Relaxed structures from a DFT study of C on Ga's site at the coherent twin boundary on (111) in GaP (F-43m); a rotation twin

They can include metastable forms, forms that only their symmetry keeps from distorting, and reference structures, such as a clean host or a free molecule. Many lattices were held, and may come from another functional. Learned potentials proposed many of the starting structures, and made any amorphous part.

A periodic cell with the fault and a point defect at one site (1 C, 143 Ga and 144 P atoms, charge +1), relaxed in r2SCAN:
288
Lattice="11.5961 -6.695 0 0 13.3901 0 0 0 37.8991" pbc="T T T"
Ga 5.805 -3.352 0.006
Ga 11.594 0.012 0.006
Ga 5.786 3.344 0.006
P 5.818 -3.358 2.388
P 9.663 -3.341 2.372
P -0.001 0.002 2.359
P 3.868 -0.001 2.372
P 7.73 0.002 2.362
P 11.595 0.026 2.387
P 5.776 3.337 2.387
P 9.658 3.347 2.372
P 1.931 3.354 2.372
P 3.864 6.697 2.362
P 7.726 6.694 2.372
P 1.936 10.042 2.372
Ga 1.932 -1.115 3.135
Ga -0.001 2.234 3.135
Ga 9.662 5.581 3.135
Ga 7.756 -4.477 3.187
Ga 5.805 -1.12 3.152
Ga 9.664 -1.105 3.152
Ga 3.838 2.218 3.187
Ga 7.721 2.23 3.152
Ga 1.93 5.59 3.152
Ga 5.79 5.575 3.152
Ga 3.874 8.925 3.152
Ga -0.001 8.958 3.187
P 1.941 -1.119 5.511
P 5.812 -1.124 5.524
P 9.665 -1.098 5.524
P 0 2.243 5.511
P 7.716 2.226 5.524
P 1.932 5.598 5.524
P 5.784 5.571 5.524
P 9.655 5.576 5.511
P 3.881 8.921 5.524
P 7.781 -4.491 5.584
P 3.816 2.205 5.584
P 0 8.986 5.585
Ga 3.878 -2.237 6.291
Ga 7.749 -2.239 6.315
Ga 5.782 1.106 6.315
Ga 9.663 1.137 6.315
Ga 0.001 4.479 6.291
Ga 3.848 4.456 6.315
Ga 7.719 4.458 6.291
Ga 1.934 7.832 6.315
Ga 5.815 7.802 6.315
Ga 9.74 -5.622 6.354
Ga 1.857 1.073 6.354
Ga 0.001 11.248 6.354
P 7.788 -2.276 8.679
P 3.893 -2.245 8.655
P 5.733 1.091 8.679
P 9.677 1.188 8.679
P 3.811 4.419 8.679
P 7.706 4.449 8.655
P 0.002 4.494 8.656
P 5.867 7.786 8.679
P 1.923 7.883 8.679
P 9.972 -5.757 8.788
P 1.627 0.938 8.788
P 0.001 11.516 8.788
C 0.002 0.002 9.444
Ga 5.829 -3.363 9.467
Ga 9.752 -3.398 9.485
Ga 3.78 -0.049 9.486
Ga 7.733 0.001 9.467
Ga 1.848 3.297 9.486
Ga 5.771 3.332 9.468
Ga 9.667 3.45 9.485
Ga 7.82 6.646 9.486
Ga 0.002 6.729 9.467
Ga 3.867 6.696 9.467
Ga 1.933 10.145 9.485
P 0.002 0.001 11.458
P 5.801 -3.348 11.838
P 9.671 -3.337 11.842
P 3.874 -0.01 11.842
P 7.733 0 11.835
P 5.8 3.347 11.838
P 9.654 3.348 11.841
P 1.929 3.358 11.842
P 0.002 6.696 11.838
P 3.868 6.695 11.835
P 7.727 6.685 11.842
P 1.947 10.043 11.841
Ga 9.683 -5.589 12.525
Ga 1.917 1.106 12.525
Ga 0.002 11.179 12.525
Ga 3.873 -2.235 12.646
Ga 7.727 -2.228 12.631
Ga 5.806 1.119 12.631
Ga 9.666 1.109 12.631
Ga 0.002 4.47 12.647
Ga 3.873 4.467 12.631
Ga 7.727 4.46 12.646
Ga 1.935 7.805 12.631
Ga 5.794 7.814 12.631
P 9.699 -5.599 14.909
P 1.901 1.096 14.91
P 0.002 11.197 14.909
P 3.871 -2.234 14.997
P 7.739 -2.232 14.986
P 5.797 1.11 14.985
P 9.663 1.121 14.985
P 0.003 4.467 14.998
P 3.862 4.462 14.985
P 7.73 4.461 14.998
P 1.938 7.816 14.985
P 5.804 7.805 14.986
Ga 7.756 -4.477 15.739
Ga 3.845 2.218 15.739
Ga 0.002 8.953 15.739
Ga 1.93 -1.114 15.759
Ga 5.805 -1.12 15.784
Ga 9.666 -1.111 15.784
Ga 0.002 2.225 15.76
Ga 7.728 2.229 15.784
Ga 1.934 5.585 15.784
Ga 5.796 5.575 15.784
Ga 9.671 5.582 15.759
Ga 3.873 8.924 15.784
P 7.747 -4.473 18.111
P 1.93 -1.114 18.123
P 5.802 -1.118 18.142
P 9.665 -1.114 18.142
P 0.002 2.225 18.124
P 3.853 2.223 18.11
P 7.73 2.229 18.142
P 1.934 5.581 18.142
P 5.797 5.577 18.142
P 9.67 5.581 18.123
P 0.002 8.942 18.11
P 3.87 8.924 18.142
Ga 5.811 -3.355 18.92
Ga 9.668 -3.351 18.924
Ga 0.002 -0.001 18.929
Ga 3.863 -0.003 18.924
Ga 7.732 -0.001 18.938
Ga 1.931 3.344 18.924
Ga 5.788 3.34 18.92
Ga 9.666 3.35 18.924
Ga 0.002 6.707 18.92
Ga 3.867 6.694 18.938
Ga 7.736 6.692 18.924
Ga 1.934 10.045 18.924
P 5.805 -3.353 21.286
P 9.666 -3.35 21.288
P 0.001 -0.002 21.292
P 3.864 -0.002 21.289
P 7.732 -0.002 21.3
P 1.932 3.345 21.289
P 5.793 3.342 21.287
P 9.665 3.348 21.288
P 0.001 6.7 21.286
P 3.866 6.693 21.299
P 7.734 6.693 21.288
P 1.933 10.043 21.288
Ga 9.664 -5.581 22.085
Ga 3.869 -2.235 22.079
Ga 7.734 -2.235 22.086
Ga 1.933 1.114 22.086
Ga 5.796 1.113 22.086
Ga 9.665 1.117 22.086
Ga 0.001 4.465 22.079
Ga 3.864 4.46 22.086
Ga 7.728 4.46 22.079
Ga 1.933 7.812 22.086
Ga 5.801 7.808 22.086
Ga 0.001 11.157 22.085
P 0 4.464 24.447
P 7.729 4.461 24.447
P 3.867 11.156 24.447
P 7.731 -2.234 24.452
P 1.932 1.114 24.451
P 5.797 1.115 24.452
P 9.664 1.116 24.452
P 3.865 4.461 24.452
P 1.932 7.811 24.452
P 5.799 7.81 24.452
P 9.663 7.809 24.451
P 0 11.157 24.451
Ga 5.798 -1.118 25.242
Ga 9.663 -1.117 25.242
Ga -0.001 2.232 25.241
Ga 3.864 2.23 25.244
Ga 7.73 2.23 25.242
Ga 1.932 5.578 25.242
Ga 5.797 5.578 25.242
Ga 9.662 5.577 25.241
Ga 0 8.926 25.244
Ga 3.865 8.925 25.242
Ga 7.731 8.925 25.244
Ga 1.933 12.272 25.241
P 11.595 -4.464 27.609
P 5.797 -1.117 27.609
P 9.662 -1.116 27.609
P 3.864 2.231 27.611
P 7.729 2.231 27.609
P 11.595 2.231 27.611
P 1.931 5.579 27.609
P 5.797 5.578 27.609
P 9.662 5.578 27.609
P 3.864 8.926 27.609
P 7.73 8.926 27.611
P 1.931 12.273 27.609
Ga 9.662 -3.348 28.405
Ga 3.864 -0.001 28.405
Ga 7.729 -0.001 28.405
Ga 11.594 -0.001 28.406
Ga 1.93 3.347 28.405
Ga 5.797 3.347 28.406
Ga 9.661 3.347 28.405
Ga 3.864 6.694 28.405
Ga 7.729 6.694 28.405
Ga 11.595 6.694 28.406
Ga 1.931 10.042 28.405
Ga 5.796 10.042 28.406
P 11.594 -6.695 30.79
P 5.795 -3.347 30.787
P 9.661 -3.347 30.787
P 3.863 0 30.787
P 7.728 0 30.788
P 11.594 0 30.787
P 1.93 3.348 30.787
P 5.796 3.348 30.787
P 9.661 3.348 30.787
P 3.863 6.695 30.788
P 7.728 6.695 30.787
P 1.931 10.043 30.787
Ga 7.729 -4.463 31.576
Ga 11.594 -4.462 31.58
Ga 1.931 -1.116 31.58
Ga 5.795 -1.116 31.578
Ga 9.661 -1.116 31.578
Ga 3.863 2.232 31.576
Ga 7.729 2.232 31.578
Ga 11.594 2.232 31.576
Ga 1.93 5.579 31.578
Ga 5.796 5.58 31.578
Ga 9.66 5.579 31.58
Ga 3.863 8.927 31.578
P 7.727 -4.462 33.946
P 5.794 -1.115 33.949
P 9.66 -1.115 33.949
P 3.862 2.233 33.946
P 7.727 2.233 33.949
P 11.593 2.233 33.946
P 1.929 5.58 33.949
P 5.795 5.58 33.949
P 3.862 8.928 33.949
P 11.593 -4.46 33.951
P 1.931 -1.116 33.951
P 9.658 5.579 33.951
Ga 9.659 -5.577 34.734
Ga 3.865 -2.232 34.741
Ga 7.727 -2.231 34.733
Ga 11.593 -2.228 34.741
Ga 1.93 1.118 34.734
Ga 5.794 1.118 34.733
Ga 9.661 1.117 34.733
Ga 3.862 4.464 34.733
Ga 7.725 4.463 34.741
Ga 11.593 4.464 34.734
Ga 1.929 7.812 34.733
Ga 5.795 7.813 34.733
P 9.66 -5.577 37.108
P 3.869 -2.234 37.118
P 7.729 -2.231 37.107
P 11.594 -2.224 37.118
P 1.932 1.118 37.108
P 5.795 1.117 37.107
P 9.661 1.118 37.107
P 3.862 4.464 37.107
P 7.722 4.461 37.118
P 11.594 4.463 37.108
P 1.93 7.813 37.107
P 5.797 7.812 37.107
Ga 11.594 -6.694 37.885
Ga 9.66 -3.345 37.894
Ga 3.865 0.002 37.894
Ga 7.729 0.001 37.889
Ga 1.932 3.35 37.894
Ga 9.661 3.348 37.895
Ga 3.863 6.697 37.889
Ga 7.727 6.697 37.894
Ga 1.931 10.042 37.895

A periodic cell with the fault and a point defect at one site (1 C, 143 Ga and 144 P atoms, charge +1), relaxed in r2SCAN:
288
Lattice="11.5961 -6.695 0 0 13.3901 0 0 0 37.8991" pbc="T T T"
Ga 5.801 -3.348 -0.003
Ga 7.734 0 -0.003
Ga 9.664 3.347 -0.003
Ga 0.001 6.697 -0.003
Ga 3.867 6.697 -0.003
Ga 7.731 6.695 -0.003
P 5.804 -3.348 2.374
P 9.661 -3.345 2.364
P 0.001 0 2.362
P 3.869 0 2.363
P 7.736 -0.002 2.373
P 1.935 3.349 2.363
P 9.662 3.347 2.373
P 5.805 3.351 2.364
P 0.003 6.699 2.374
P 3.867 6.699 2.373
P 7.73 6.693 2.373
P 1.935 10.038 2.364
Ga 11.594 -4.46 3.138
Ga 3.873 2.235 3.138
Ga 1.935 12.269 3.138
Ga 7.737 -4.467 3.162
Ga 5.8 -1.115 3.153
Ga 9.671 -1.117 3.162
Ga 7.729 2.228 3.162
Ga 1.935 5.579 3.154
Ga 5.795 5.578 3.162
Ga 9.666 5.58 3.153
Ga 0.001 8.932 3.162
Ga 3.869 8.932 3.162
P 7.741 -4.47 5.541
P 11.591 -4.459 5.511
P 5.801 -1.116 5.53
P 9.676 -1.119 5.541
P 3.874 2.236 5.511
P 7.724 2.225 5.541
P 1.935 5.581 5.53
P 5.79 5.576 5.541
P 9.665 5.579 5.53
P 0 8.938 5.541
P 3.87 8.938 5.541
P 1.935 12.267 5.511
Ga 1.935 1.116 6.237
Ga 9.68 -5.587 6.327
Ga 3.867 -2.215 6.327
Ga 7.736 -2.233 6.31
Ga 5.786 1.108 6.327
Ga 9.665 1.116 6.32
Ga 0.016 4.455 6.327
Ga 3.853 4.455 6.327
Ga 7.73 4.462 6.31
Ga 1.935 7.815 6.31
Ga 5.8 7.811 6.32
Ga 0.003 11.175 6.327
P 1.934 1.116 8.601
P 9.694 -5.587 8.714
P 3.859 -2.202 8.714
P 7.73 -2.23 8.679
P 5.77 1.108 8.714
P 9.665 1.116 8.694
P 0.023 4.442 8.714
P 3.845 4.442 8.714
P 7.734 4.465 8.679
P 1.934 7.808 8.679
P 5.799 7.811 8.694
P 0.009 11.188 8.714
Ga 5.793 -3.337 9.472
Ga 9.661 -3.345 9.466
Ga 0.071 0.04 9.513
Ga 3.797 0.041 9.513
Ga 7.72 0.001 9.472
Ga 1.934 3.267 9.513
Ga 5.803 3.35 9.466
Ga 9.671 3.357 9.472
Ga 0.007 6.685 9.472
Ga 3.861 6.685 9.472
Ga 7.743 6.696 9.472
Ga 1.934 10.038 9.466
P 5.746 -3.3 11.849
P 9.638 -3.333 11.844
P 7.663 0.021 11.849
P 5.823 3.362 11.844
P 9.715 3.396 11.849
P 0.016 6.626 11.849
P 3.849 6.625 11.849
P 7.799 6.716 11.849
P 1.933 10.013 11.844
P 0.309 0.178 11.961
P 3.556 0.178 11.961
P 1.932 2.99 11.961
Ga 7.702 -2.215 12.642
C 1.932 1.115 12.626
Ga 9.663 1.116 12.629
Ga 7.758 4.479 12.642
Ga 1.933 7.778 12.642
Ga 5.798 7.81 12.629
Ga 9.749 -5.538 12.654
Ga 3.787 -2.178 12.654
Ga 5.711 1.156 12.654
Ga 0.007 4.368 12.654
Ga 3.857 4.368 12.654
Ga 0.078 11.212 12.654
P 1.932 1.116 14.61
P 3.87 -2.236 14.996
P 7.725 -2.229 14.997
P 11.595 -2.225 14.996
P 5.803 1.112 14.996
P 9.663 1.116 14.985
P 3.864 4.47 14.996
P 7.734 4.465 14.997
P 11.59 4.46 14.996
P 1.932 7.806 14.997
P 5.797 7.811 14.985
P 9.657 7.807 14.996
Ga 1.932 -1.094 15.68
Ga 0.018 2.221 15.68
Ga 3.845 2.22 15.68
Ga 7.722 -4.459 15.784
Ga 5.798 -1.117 15.793
Ga 9.654 -1.112 15.784
Ga 7.737 2.236 15.784
Ga 11.595 2.223 15.784
Ga 1.931 5.581 15.793
Ga 5.804 5.584 15.784
Ga 9.661 5.578 15.792
Ga 3.864 8.917 15.784
P 1.931 -1.076 18.065
P 5.796 -1.116 18.147
P 9.666 -1.115 18.139
P 0.033 2.212 18.065
P 3.828 2.211 18.065
P 7.726 2.227 18.139
P 11.591 2.236 18.14
P 1.93 5.579 18.147
P 5.791 5.579 18.139
P 9.661 5.579 18.147
P 3.866 8.931 18.139
P 7.731 8.922 18.14
Ga 9.684 -3.361 18.892
Ga 5.8 -3.348 18.937
Ga 0.004 0.003 18.915
Ga 3.857 0.003 18.916
Ga 7.731 -0.004 18.937
Ga 1.93 3.34 18.916
Ga 5.772 3.334 18.891
Ga 9.657 3.347 18.937
Ga 0 6.699 18.937
Ga 3.861 6.699 18.937
Ga 7.726 6.691 18.937
Ga 1.931 10.069 18.892
P 9.675 -3.356 21.264
P 0.001 0.002 21.279
P 3.858 0.002 21.279
P 7.729 -0.002 21.295
P 11.594 0.002 21.296
P 1.93 3.342 21.279
P 5.781 3.339 21.263
P 9.658 3.346 21.296
P 3.862 6.697 21.296
P 7.726 6.693 21.296
P 5.797 10.042 21.296
P 1.93 10.059 21.264
Ga 9.664 -5.581 22.078
Ga 3.861 -2.228 22.078
Ga 7.739 -2.239 22.074
Ga 1.929 1.115 22.084
Ga 5.791 1.114 22.078
Ga 9.66 1.115 22.09
Ga 0 4.46 22.078
Ga 3.859 4.461 22.078
Ga 7.716 4.456 22.074
Ga 11.594 4.467 22.078
Ga 1.929 7.824 22.074
Ga 5.795 7.811 22.09
P 9.663 -5.58 24.443
P 3.862 -2.23 24.443
P 7.734 -2.235 24.44
P 11.594 -2.233 24.443
P 1.93 1.115 24.447
P 5.793 1.116 24.443
P 3.862 4.461 24.443
P 7.722 4.459 24.441
P 11.594 4.465 24.443
P 1.93 7.817 24.44
P 9.661 1.115 24.452
P 5.795 7.811 24.452
Ga 11.593 -4.463 25.24
Ga 5.798 -1.117 25.233
Ga 9.662 -1.118 25.24
Ga 3.862 2.231 25.24
Ga 7.726 2.23 25.24
Ga 11.594 2.234 25.24
Ga 1.93 5.582 25.233
Ga 5.793 5.578 25.24
Ga 9.657 5.577 25.233
Ga 3.862 8.929 25.24
Ga 7.731 8.925 25.24
Ga 1.93 12.274 25.24
P 7.73 -4.464 27.605
P 11.594 -4.464 27.605
P 5.797 -1.117 27.6
P 9.662 -1.117 27.605
P 3.864 2.232 27.605
P 7.728 2.231 27.605
P 11.595 2.232 27.605
P 1.931 5.58 27.6
P 5.795 5.578 27.605
P 9.66 5.579 27.6
P 3.863 8.928 27.605
P 1.931 12.274 27.605
Ga 5.797 -3.348 28.402
Ga 9.662 -3.348 28.403
Ga 3.864 -0.001 28.4
Ga 7.729 -0.001 28.401
Ga 11.595 0 28.402
Ga 1.931 3.348 28.4
Ga 5.796 3.347 28.404
Ga 9.661 3.348 28.401
Ga 3.863 6.695 28.401
Ga 7.729 6.694 28.401
Ga 11.593 6.694 28.401
Ga 1.931 10.043 28.403
P 5.797 -3.347 30.782
P 9.663 -3.347 30.783
P -0.001 0 30.782
P 3.865 0 30.781
P 7.73 0 30.781
P 1.932 3.348 30.781
P 5.798 3.348 30.784
P 9.663 3.348 30.781
P 0 6.695 30.782
P 3.865 6.695 30.781
P 7.73 6.695 30.781
P 1.932 10.043 30.783
Ga 7.73 -4.463 31.575
Ga 1.933 -1.116 31.575
Ga 5.798 -1.115 31.574
Ga 9.663 -1.115 31.575
Ga 0 2.232 31.575
Ga 3.865 2.232 31.575
Ga 7.731 2.232 31.574
Ga 1.933 5.579 31.574
Ga 5.798 5.58 31.575
Ga 9.663 5.579 31.574
Ga -0.001 8.927 31.575
Ga 3.865 8.927 31.575
P 7.731 -4.463 33.944
P 1.933 -1.116 33.944
P 5.798 -1.115 33.943
P 9.663 -1.115 33.944
P 0 2.232 33.944
P 3.866 2.232 33.944
P 7.732 2.232 33.944
P 1.933 5.579 33.943
P 5.799 5.58 33.944
P 9.665 5.58 33.943
P 0.001 8.926 33.944
P 3.866 8.926 33.944
Ga 9.663 -5.579 34.733
Ga 3.867 -2.232 34.733
Ga 7.731 -2.231 34.732
Ga 1.934 1.116 34.732
Ga 5.8 1.116 34.733
Ga 9.664 1.116 34.734
Ga 0 4.465 34.733
Ga 3.867 4.465 34.733
Ga 7.733 4.464 34.732
Ga 1.934 7.81 34.732
Ga 5.799 7.811 34.734
Ga 0.001 11.158 34.733
P 9.663 -5.579 37.105
P 3.868 -2.233 37.106
P 7.73 -2.23 37.105
P 1.934 1.116 37.103
P 5.801 1.117 37.105
P 9.665 1.116 37.107
P 0 4.465 37.106
P 3.868 4.465 37.105
P 7.734 4.465 37.105
P 1.934 7.809 37.105
P 5.799 7.811 37.107
P 0.001 11.157 37.105
Ga 9.663 -3.346 37.89
Ga 0.001 0 37.888
Ga 3.868 0 37.889
Ga 1.934 3.349 37.889
Ga 5.802 3.35 37.89
Ga 1.934 10.04 37.89

A periodic cell with the fault and a point defect at one site (1 C, 143 Ga and 144 P atoms, charge +1), relaxed in r2SCAN:
288
Lattice="11.5961 -6.695 0 0 13.3901 0 0 0 37.8991" pbc="T T T"
Ga 9.691 -3.362 0.034
Ga 5.808 -3.35 -0.003
Ga 7.738 -0.005 -0.003
Ga 5.772 3.333 0.034
Ga 9.655 3.346 -0.004
Ga 0.002 6.705 -0.003
Ga 3.864 6.704 -0.003
Ga 7.725 6.689 -0.004
Ga 1.933 10.074 0.034
P 5.814 -3.353 2.369
P 9.715 -3.376 2.431
P 3.875 -0.004 2.358
P 7.744 -0.008 2.369
P 5.749 3.32 2.431
P 9.65 3.342 2.368
P 1.933 3.358 2.358
P 0.003 6.711 2.369
P 3.864 6.711 2.369
P 7.719 6.686 2.368
P 11.588 6.691 2.358
P 1.934 10.101 2.431
Ga 5.81 -1.122 3.141
Ga 1.934 5.593 3.141
Ga 9.653 5.573 3.141
Ga 7.747 -4.473 3.159
Ga 9.681 -1.123 3.159
Ga 1.934 -1.025 3.202
Ga 0.079 2.187 3.202
Ga 3.789 2.188 3.202
Ga 7.717 2.222 3.159
Ga 5.783 5.572 3.159
Ga 0 8.946 3.159
Ga 3.868 8.945 3.159
P 7.795 -4.488 5.523
P 9.716 -1.157 5.523
P 5.819 -1.128 5.507
P 7.668 2.208 5.523
P 5.746 5.536 5.523
P 1.933 5.604 5.507
P 9.643 5.567 5.507
P 0.011 8.995 5.523
P 3.856 8.993 5.523
P 1.934 -0.763 5.641
P 0.307 2.056 5.642
P 3.561 2.055 5.641
Ga 9.751 -5.62 6.325
Ga 7.759 -2.247 6.304
Ga 3.859 -2.138 6.325
C 1.934 1.116 6.309
Ga 5.714 1.075 6.325
Ga 9.664 1.117 6.309
Ga 0.078 4.411 6.325
Ga 3.788 4.41 6.325
Ga 7.705 4.448 6.304
Ga 1.934 7.843 6.304
Ga 5.8 7.81 6.309
Ga 0.009 11.254 6.325
P 1.932 1.116 8.295
P 7.734 -2.234 8.661
P 11.591 -2.225 8.667
P 5.806 1.117 8.667
P 9.663 1.115 8.666
P 3.87 4.469 8.667
P 7.727 4.461 8.661
P 11.593 4.456 8.667
P 1.933 7.815 8.661
P 5.798 7.811 8.666
P 9.656 7.812 8.667
P 3.868 11.151 8.667
Ga 0.016 0.009 9.36
Ga 3.849 0.009 9.36
Ga 1.933 3.329 9.36
Ga 5.809 -3.35 9.465
Ga 9.661 -3.346 9.462
Ga 7.738 -0.009 9.464
Ga 5.8 3.349 9.463
Ga 9.653 3.345 9.464
Ga 0.004 6.706 9.465
Ga 3.862 6.706 9.464
Ga 7.723 6.686 9.464
Ga 1.933 10.04 9.462
P 5.795 -3.346 11.832
P 9.66 -3.347 11.827
P 0.03 0.016 11.757
P 3.835 0.017 11.757
P 7.727 0 11.831
P 1.932 3.312 11.757
P 5.8 3.349 11.828
P 9.665 3.349 11.832
P 0 6.692 11.832
P 3.864 6.691 11.831
P 7.733 6.695 11.831
P 1.932 10.038 11.827
Ga 9.681 -5.584 12.596
Ga 3.859 -2.215 12.597
Ga 7.728 -2.231 12.628
Ga 1.932 1.115 12.621
Ga 5.779 1.111 12.597
Ga 9.662 1.115 12.627
Ga 0.011 4.449 12.597
Ga 3.852 4.449 12.597
Ga 7.732 4.464 12.628
Ga 1.932 7.807 12.628
Ga 5.798 7.81 12.627
Ga 0.005 11.174 12.597
P 9.672 -5.586 14.963
P 3.865 -2.222 14.964
P 7.732 -2.234 14.985
P 1.932 1.115 14.977
P 5.788 1.11 14.964
P 9.663 1.115 14.984
P 0.008 4.457 14.964
P 3.856 4.457 14.964
P 7.728 4.461 14.985
P 1.932 7.812 14.985
P 5.797 7.81 14.984
P 0 11.168 14.964
Ga 1.932 -1.117 15.77
Ga 5.796 -1.116 15.772
Ga 9.67 -1.121 15.767
Ga 0 2.23 15.77
Ga 3.864 2.23 15.77
Ga 7.723 2.226 15.767
Ga 1.932 5.577 15.772
Ga 5.79 5.574 15.767
Ga 9.664 5.579 15.772
Ga -0.001 8.934 15.767
Ga 3.865 8.934 15.767
Ga 7.737 8.921 15.767
P 1.932 -1.116 18.134
P 5.797 -1.117 18.135
P 9.667 -1.119 18.133
P 0 2.23 18.134
P 3.864 2.23 18.135
P 7.727 2.228 18.133
P 1.932 5.578 18.135
P 5.794 5.576 18.133
P 9.663 5.579 18.135
P -0.001 8.93 18.132
P 3.865 8.93 18.133
P 7.734 8.923 18.132
Ga 5.8 -3.35 18.927
Ga 9.664 -3.35 18.929
Ga 3.865 -0.001 18.929
Ga 7.732 -0.003 18.926
Ga 1.932 3.346 18.929
Ga 5.796 3.345 18.93
Ga 9.661 3.346 18.926
Ga 0 6.696 18.927
Ga 3.864 6.696 18.926
Ga 7.728 6.692 18.926
Ga 1.932 10.043 18.929
Ga 0 13.389 18.93
P 5.799 -3.349 21.294
P 9.664 -3.349 21.295
P 0 -0.001 21.296
P 3.865 -0.001 21.295
P 7.732 -0.002 21.293
P 1.933 3.346 21.295
P 5.798 3.346 21.295
P 9.663 3.346 21.293
P 0 6.695 21.294
P 3.865 6.695 21.293
P 7.73 6.693 21.293
P 1.933 10.042 21.295
Ga 3.866 -2.233 22.087
Ga 7.731 -2.233 22.087
Ga 1.933 1.115 22.088
Ga 5.799 1.114 22.087
Ga 9.663 1.115 22.086
Ga 0 4.463 22.087
Ga 3.865 4.463 22.087
Ga 7.731 4.462 22.087
Ga 1.933 7.81 22.087
Ga 5.798 7.81 22.086
Ga 9.663 7.809 22.087
Ga -0.001 11.157 22.087
P 9.663 -5.58 24.455
P 3.865 -2.233 24.455
P 7.73 -2.233 24.455
P 1.932 1.115 24.456
P 5.798 1.115 24.455
P 9.663 1.115 24.454
P 0 4.463 24.455
P 3.865 4.462 24.455
P 7.73 4.462 24.455
P 1.932 7.81 24.455
P 5.798 7.81 24.454
P 0 11.158 24.455
Ga 1.933 -1.117 25.246
Ga 5.797 -1.116 25.245
Ga 9.662 -1.117 25.245
Ga -0.001 2.231 25.246
Ga 3.864 2.231 25.246
Ga 7.731 2.231 25.245
Ga 1.932 5.578 25.245
Ga 5.797 5.579 25.245
Ga 9.662 5.578 25.245
Ga -0.001 8.926 25.245
Ga 3.865 8.925 25.245
Ga 7.73 8.925 25.245
P 7.73 -4.464 27.615
P 1.932 -1.116 27.616
P 5.798 -1.116 27.615
P 9.663 -1.116 27.615
P 0 2.231 27.616
P 3.865 2.231 27.616
P 7.731 2.231 27.615
P 1.932 5.579 27.615
P 5.798 5.579 27.615
P 9.663 5.579 27.615
P -0.001 8.926 27.615
P 3.866 8.926 27.615
Ga 5.798 -3.347 28.409
Ga 9.663 -3.348 28.407
Ga 3.866 -0.001 28.41
Ga 7.73 -0.001 28.409
Ga 1.932 3.348 28.41
Ga 5.798 3.347 28.408
Ga 9.663 3.348 28.409
Ga 0 6.695 28.409
Ga 3.865 6.695 28.409
Ga 7.731 6.694 28.409
Ga 11.595 6.694 28.411
Ga 1.932 10.042 28.407
P 5.798 -3.347 30.794
P 9.663 -3.347 30.791
P 3.867 -0.001 30.796
P 7.73 0 30.793
P 5.798 3.348 30.791
P 9.664 3.348 30.793
P 1.933 3.35 30.795
P 0 6.695 30.794
P 3.865 6.695 30.793
P 7.731 6.695 30.793
P 11.594 6.694 30.796
P 1.933 10.042 30.791
Ga 7.731 -4.463 31.58
Ga 1.933 -1.117 31.58
Ga 5.801 -1.117 31.588
Ga 9.663 -1.116 31.58
Ga -0.001 2.233 31.581
Ga 3.866 2.232 31.58
Ga 7.731 2.232 31.58
Ga 1.933 5.582 31.588
Ga 5.798 5.579 31.58
Ga 9.661 5.578 31.588
Ga 0.001 8.927 31.581
Ga 3.865 8.927 31.581
P 7.731 -4.463 33.952
P 11.594 -4.462 33.953
P 1.932 -1.117 33.953
P 5.804 -1.119 33.964
P 9.664 -1.116 33.952
P 3.866 2.233 33.953
P 7.73 2.232 33.952
P 1.932 5.586 33.964
P 5.797 5.579 33.952
P 9.657 5.576 33.964
P 0 8.928 33.953
P 3.865 8.928 33.953
Ga 9.662 -5.578 34.739
Ga 3.865 -2.232 34.74
Ga 11.595 -2.23 34.74
Ga 1.932 1.116 34.73
Ga 5.799 1.117 34.74
Ga 9.663 1.116 34.735
Ga 3.866 4.465 34.739
Ga 7.721 4.458 34.75
Ga 5.798 7.812 34.735
Ga 0 11.158 34.74
Ga 7.74 -2.237 34.75
Ga 1.932 7.822 34.751
P 3.87 -2.233 37.116
P 7.752 -2.243 37.132
P 1.933 1.116 37.104
P 5.802 1.114 37.116
P 9.664 1.117 37.107
P 0.001 4.469 37.116
P 3.865 4.468 37.116
P 7.71 4.452 37.131
P 11.593 4.462 37.116
P 1.933 7.836 37.132
P 5.799 7.812 37.107
P 9.66 7.809 37.116
Ga 0 0 37.881
Ga 3.866 0 37.881
Ga 1.933 3.348 37.881
